Relaxed structures from a DFT study of these cases:
- a (001) superlattice of rock-salt MgO and BeO; 3 and 1 cation planes in turn, stress-free
- wurtzite BeO; stress-free

They can include metastable forms, forms that only their symmetry keeps from distorting, and reference structures, such as a clean host or a free molecule. Many lattices were held, and may come from another functional. Learned potentials proposed many of the starting structures, and made any amorphous part.

A crystal, started in the rock salt structure (BeMg3O4), relaxed in PBEsol with the lattice free:
{"group": "P2_1", "cell": {"a": 4.238, "b": 4.244, "c": 8.037, "beta": 90.71}, "sites": [["Be", "2a", 0.3423, 0.9289, 0.976], ["Mg", "2a", 0.2344, 0.5023, 0.2397], ["Mg", "2a", 0.248, 0.4948, 0.7592], ["Mg", "2a", 0.2523, 0.0014, 0.4986], ["O", "2a", 0.243, 0.0064, 0.243], ["O", "2a", 0.2492, 0.502, 0.4997], ["O", "2a", 0.2522, 0.0027, 0.7715], ["O", "2a", 0.3088, 0.562, 0.9995]]}
